Computed values

Pt on Ge's site in rutile GeO2 [P42/mnm] (charge +1, spin 1/2, about D2h symmetry) was studied in DD-PBE0 on HSE06 geometries, where its net spin on all the Ge atoms equals -0.01 electrons, its net spin on all the O atoms equals 0.58 electrons and its net spin on all the Pt atoms equals 0.44 electrons.
Y on Si's site in zinc-blende SiGe [F-43m] (an ordered alloy, charge 0, spin 1/2, about Cs symmetry) was studied in PBEsol on HSE06 geometries (remark: sensitive to the k-mesh), where its net spin on all the Ge atoms equals 0.56 electrons, its net spin on all the Si atoms equals 0.38 electrons and its net spin on all the Y atoms equals 0.06 electrons.
Within r2SCAN on HSE06 geometries, a germanium–silicon defect pair (Ge_La–Si_La) in hexagonal lanthanum oxide [P-3m1] (charge state +1, total spin 1/2, approximate point group C1) (remark: this charge is never the stable one) is found to have a net spin on all the Ge atoms of 0.48 electrons, a net spin on all the La atoms of 0.03 electrons, a net spin on all the O atoms of 0.49 electrons and a net spin on all the Si atoms of 0.00 electrons.
Within HSE06, a hydrogen interstitial defect (H_i) in diamond-cubic germanium (at the measured lattice, charge 0, spin 1/2, about D3d symmetry) (remark: this charge is never the stable one; probably depends on the cell's size) is found to have a net spin on all the Ge atoms of 0.92 electrons and a net spin on all the H atoms of 0.08 electrons.